Calculated properties

M06-2X run on Mg2Mn2S3Se (Cm), +3% uniaxial strain along [001], other dimensions held finished: computed band gap = 5.2 eV
AM05+U+SOC run on EuAuP (I-4m2) finished: computed band gap = 0.0 eV
SOGGA run on Pb2SnZnTe4 (P4/mmm) finished: computed band gap = 0.0 eV
DFT-PBEsol run on Zr2Au4Ga3 (C2/m) (remark: doubtful: it relaxed to a cell whose proportions differ from the given one's by over 8%) finished: computed band gap = 0.0 eV
evGW0@r2SCAN run on TiAs2O6F2 (P-3m1), on the lattice of TiP2O6F2 finished: computed band gap = 5.8 eV
DFT-HSE06 run on CdSn3S3Te (R3m), on the lattice of CdZn3S3Te finished: computed band gap = 0.0 eV
TPSS run on Sr2CuWO6 (I4/m), +1.5% biaxial strain in the (100) plane finished: computed band gap = 0.0 eV
evGW@r2SCAN run on In3Al2PSb4 (C2), -1.5% biaxial strain in the (001) plane finished: computed band gap = 1.4 eV
LAK run on monoclinic BaBiO3 (C2/m), -1.5% uniaxial strain along [001] finished: computed band gap = 0.6 eV
DFT-HSE06 run on PtCuF4 (Immm), +3% uniaxial strain along [100], other dimensions held finished: computed band gap = 0.0 eV
r2SCAN0 run on C12H12N2Te2 (P-1), at 2 GPa finished: computed band gap = 2.8 eV
DFT-HSE06 run on Rb4HfTe4 (I-42m) finished: computed band gap = 2.8 eV